Computed values

compound	space group	method	cell volume per atom [Å^3/atom]
Ca2IrIn8	P4/mmm, #123	DFT-r2SCAN	24.1
MnFeRuSi	F-43m, #216	DFT-r2SCAN	12.0